O vacancy near the o-HfO2(100)/a-SiO2 interface, 1.9 Å from interface 1 in a-SiO2, coordinated by 2 Si / HSE06 hybrid DFT (remark: one site in one model; the defect moves or rebonds away from this site; not converged with the cell's size; this method missed its lab check) / transition level above valence band of orthorhombic HfO2 (+2/0) 2.31 eV / transition level below conduction band of orthorhombic HfO2 (+2/0) 3.72 eV / transition level above valence band of amorphous SiO2 (+2/0) 2.84 eV / transition level below conduction band of amorphous SiO2 (+2/0) 4.63 eV